## ordered In₀.₂Al₀.₈Sb [I4̄]
LAK results
V/N: 32.0 Å³/atom

## stannite Cu₂HgSiTe₄ [I4̄2m], uniaxial strain ε = +0.8% along [100]
PBE0+SOC results
computed direct band gap: 1.237 eV
ΔE vs. the undeformed cell: 0.242 meV atom⁻¹
uniaxial stress (+ tensile, − compressive): 0.351 GPa

## InGa3As4 [P-43m]
SG4 results
lowest zone-center optical phonon frequency (negative if imaginary): 53.15 cm^-1

## IrRu₃ [Pm3̄m]
AM05 results
V/N: 13.4 Å³/atom

## CsCl-type CoGa, (111) in-plane biaxial strain of +1%
HSE06 hybrid DFT results
lowest zone-center optical phonon frequency (negative if imaginary): 226.0 cm^-1

## Al₇PAs₆ [R3m], fixed Ga₇PAs₆ cell
r2SCAN meta-GGA results
mean distance to the closest neighbouring atom: 2.432 angstrom
average nearest-neighbor distance at the 4-coordinate Al site: 2.441 angstrom

## Cu₄ZrS₄ [I4̄2m], (110) in-plane biaxial strain of -1.6%
r2SCAN meta-GGA results
remark: without LO-TO splitting
highest Γ-point phonon frequency: 448 cm^-1

## HfTaCd [P4/nmm]
LAK results
density of states N(E) averaged over approximately EF ± 0.2 eV: 0.648 states/eV per atom